Simulation summary

crystal & case & theory & remark & electron spin polarization in an energy window around E$_{F}$ [%] \\
\hline
full-Heusler Co$_{2}$MnSi & tin replacing silicon, 1 in every 8 substituted & DFT (r2SCAN) & doubtful: the average over energy may be far from the value at the Fermi level itself, and can even change the other way & 87.00 \\